LaAsS₃(100) slab (Pna2₁), terminated by S over S | r²SCAN | tensile surface stress averaged over directions: 0.2 N/m
Sc₂ZrO(110) slab (Cmmm), terminated by a half layer of Zr over Sc | r²SCAN | outer atoms move out from slab middle (Zr): -0.32 Å
CuCrZrS4 (Imma), (001) surface, ending in 2 S over 2 Zr and, on the other side, ending in Cu over Cr2S4 | r²SCAN | mean surface energy: 0.63 J/m² | filled surface states above valence top: 0.19 eV | mean tensile surface stress averaged over directions: 0.2 N/m
NiAs-type BaO (P63/mmc), K on Ba's site | r2SCAN with HSE06 band edges | zero phonon line (electron capture at charge 0): 3.36 eV | relaxation energy (electron capture at charge 0): 0.72 eV | mean phonon energy (electron capture at charge 0): 33 meV | lower bound on the Huang Rhys factor (electron capture at charge 0): 21.8 | classical barrier to nonradiative capture (electron capture at charge 0): 2.45 eV | emission peak if radiative (electron capture at charge 0): 2.65 eV